At the r2SCAN+U level, As2HfMnO8 in I-4m2 shows an enthalpy of formation of -2.20 eV per atom. At the r2SCAN+rVV10 shifted to the HSE06 gap level, Cl8Li2PuSr in P2/m shows a static refractive index n(0) of 1.77, a high-frequency dielectric constant ε_∞ of 3.14, a 589 nm refractive index of 1.84, a Δn(λ → ∞) of 0.104, a Δn at 589 nm of 0.145 and a direct absorption edge (α = 1 μm⁻¹) of 2.53 eV. At the r²SCAN level, Mo2O8RbY in P-3m1 shows a ⟨V_Bader⟩(Rb) of 26.7 Å^3, a ⟨V_Bader⟩(Y) of 12.7 Å^3, a ⟨V_Bader⟩(Mo) of 11.6 Å^3 and a ⟨V_Bader⟩(O) of 20.0 Å^3. At the r²SCAN level, AgLaOS in P4bm shows a density of states effective mass for electrons of 0.43 mₑ, a N_c at 300 K of 7e+18 cm^-3, an energy of the next conduction band above the lowest one of 0.66 eV, a hole eff. mass of 0.89 mₑ, a density of states effective mass of holes of 1.8 mₑ and an effective density of states for holes at T = 300 K of 5.9e+19 cm^-3. At the r²SCAN level, BaCaPt8B2 in P6/mmm shows a density of states at the Fermi level of 0.43 per eV per atom. According to r2SCAN+rVV10, BaP2Si in C2/c has an enthalpy of formation of -0.90 eV per atom. According to r²SCAN, Ag2Au4Ca in I4/mmm has a K_0 of 102 GPa. At the r2SCAN+U level, MgO12Si4Ti2 in P1 shows a T_N of 3.4 K, a magnetic transition temperature from mean-field theory (MFT) of 37 K, a T_CW of -27 K, an energy width of the spin-wave spectrum of 14 meV, a fastest spin-wave speed of 4.8 km/s and a lowest magnon velocity of 0.83 km/s. According to r²SCAN, Co2B in Fddd has an on-site magnetic moment m_B of -0.06 Bohr magnetons. At the r²SCAN level, Te3V2 in P-1 shows an abs(m_spin) on Te (SOC) of 0.16 Bohr magnetons and a net spin magnetic moment including spin–orbit interaction of 4.13 μB per formula unit. At the r2SCAN+rVV10 level, C12H16MgO8 in P21/c shows a mean net atomic charge of Mg from Bader analysis of 1.78 e, a mean net atomic charge of H from Bader analysis of 0.13 e, a mean net atomic charge of C from Bader analysis of 0.52 e and a mean net atomic charge of O from Bader analysis of -1.26 e. According to r²SCAN, CaMg2Ga in Cmcm has a lightness in the CIE L*a*b* color space of 87, a color coordinate a* of 0.00, a b* value of -1 and a chroma in the CIE L*a*b* colour space of 1. At the r²SCAN level, Al16Ir3Sc4 in P4/mmm shows a K_0 of 110 GPa. At the r²SCAN level, ThB12H12 in Cc shows a ⟨V_Bader⟩(Th) of 26.7 Å^3, a ⟨V_Bader⟩(B) of 6.6 Å^3 and a ⟨V_Bader⟩(H) of 10.3 Å^3. At the r²SCAN level, Na4Pd3O8 in R-3m shows a Pd 4d orbital occupancy per atom of 7.9, a band center ε_4d − E_VBM of occupied Pd states of -3.87 eV, an O 2p orbital occupancy per atom of 4.9 and a band center ε_2p − E_VBM of occupied O states of -2.89 eV. At the r²SCAN level, AsMn2Ni3 in R-3m shows a mean net atomic charge of Mn from Bader analysis of 0.77 e, a mean net atomic charge of Ni from Bader analysis of -0.34 e and a mean net atomic charge of As from Bader analysis of -0.52 e.